Calculated properties

- bilayer of BiTeI (Te-Bi-I from the bottom) on BiTeI (I-Bi-Te from the bottom) in AcB BcA stacking, sites lettered from the bottom, anions in capitals: rev-vdW-DF2 (remark: not checked against measurements; sensitive to the choice of valence shells) energy relative to AcB CaB stacking 127.26 meV per unit cell, interlayer separation measured between the facing planes of atoms 3.994 Å